Calculated properties

tetragonal TiRu2RhAl2 (P4mm, No. 99); WC; formation energy -0.8 eV per atom
monoclinic K3In2I5 (C2/m, No. 12), in the Tl3In2I5 lattice; GGA-PBEsol; lowest optical phonon at the zone centre (negative if imaginary) 32.27 cm⁻¹
monoclinic Ba3Sr3As2PBr3 (Cm, No. 8), +2.4% biaxial strain parallel to (010); GGA-PBEsol (remark: doubtful); mean electronic relative permittivity 5.923; long-wavelength refractive index (mean over directions) 2.434
CoCu5 (P4/mmm); PBEsol+DMFT; largest lasting moment of a d shell in the paramagnet 1.163 μB; largest instantaneous moment of a d shell 1.668 μB; mass enhancement of the quasiparticles 3.037